1. tetragonal HgZn2Te3 (I-4m2, No. 119), (100) slab, film 6.6 angstroms in thickness: r2SCAN electron affinity (EA) 3.71 eV
2. hexagonal vanadium(IV) selenide (P-6m2, No. 187), 2D form, layer number N = 1: optB88-vdW electron affinity (EA) 5.53 eV
3. monoclinic TiSn3S3Se5 (Pm, No. 6), 2D form, layer number N = 1: r2SCAN+rVV10 (remark: doubtful) electron affinity (EA) 5.92 eV
4. ScSbSe3, 2D form: PBEsol electron affinity (EA) 4.61 eV
5. trigonal Cd3HgS2Te2 (P3m1, No. 156), (11-20) slab, film 10.9 angstroms in thickness: PBEsol electron affinity (EA) 4.22 eV
6. orthorhombic SrAu2SnS4 (I222, No. 23), (100) slab, film 16.2 angstroms in thickness: PBEsol electron affinity (EA) 4.56 eV
7. trigonal SrMg2As2 (P-3m1, No. 164), (11-20) slab, film 4.4 angstroms in thickness: LDA electron affinity (EA) 3.22 eV
8. LiZnCl3 (Cmc21), sheet, 1 layer: HSE03 electron affinity (EA) 2.61 eV
9. rhombohedral Pt3PdSe8 (R-3m, No. 166), 2D form, 2 monolayers: optB86b-vdW electron affinity (EA) 5.11 eV
10. tetragonal Li2TlAsS4 (I-42m, No. 121), (100) slab, film 16.5 angstroms in thickness: r2SCAN electron affinity (EA) 4.39 eV
11. orthorhombic NaNpCO5 (Pmn2_1, No. 31), (100) slab, film 9.7 angstroms in thickness: PBEsol electron affinity (EA) 2.84 eV
12. orthorhombic Hg3Zn2Te5 (Imm2, No. 44), (100) slab, film 8.9 angstroms in thickness: HSE12 electron affinity (EA) 3.72 eV
13. orthorhombic CdHg2SeTe2 (Cmc2_1, No. 36), (010) slab, film 11.7 angstroms in thickness: vdW-DF2 electron affinity (EA) 4.94 eV
14. monoclinic Rb2BaSn2Se4 (C2/m, No. 12), (010) slab, film 8.5 angstroms in thickness: TASK electron affinity (EA) 1.70 eV
15. KGeF2Cl (P21/m), (010) surface, 11.7 Å film: HSE06 electron affinity (EA) 1.99 eV
16. tetragonal BaMg2As2 (I4/mmm, No. 139), (100) slab, film 8.6 angstroms in thickness: TASK electron affinity (EA) 2.14 eV
17. orthorhombic RbAg2Cl3 (Immm, No. 71), (100) slab, film 8.5 angstroms in thickness: HSE06 electron affinity (EA) 3.03 eV
18. triclinic Pb2Sn2S3Te (P-1, No. 2), (100) slab, film 20.7 angstroms in thickness: LDA (remark: doubtful: the cells may differ in a second way, such as a distortion that only some of them made, so their differences needn't come from the stated change) electron affinity (EA) 4.65 eV
19. rhombohedral Hg2Zn3Se4Te (R3m, No. 160), (010) slab, film 6.3 angstroms in thickness: r2SCAN+D4 electron affinity (EA) 4.19 eV
20. monoclinic Pb2SeO4F2 (C2/c, No. 15), (110) slab, film 8.7 angstroms in thickness: r2SCAN+rVV10 electron affinity (EA) 2.24 eV
21. Rb2K2BeAs2, slab cut parallel to the (11-20) plane, around 8 Å in thickness, indices relative to the ordered structure's axes: PBEsol electron affinity (EA) 2.45 eV
22. orthorhombic TlHgCl3 (Pnma, No. 62), (010) slab, film 8.6 angstroms in thickness: HISS electron affinity (EA) 3.21 eV
23. Sn4SSe7 (Cm), sheet, 1 layer: PBEsol (remark: doubtful) electron affinity (EA) 5.24 eV
24. Mo2SSe2Te, 2D form: r2SCAN (remark: doubtful) electron affinity (EA) 4.17 eV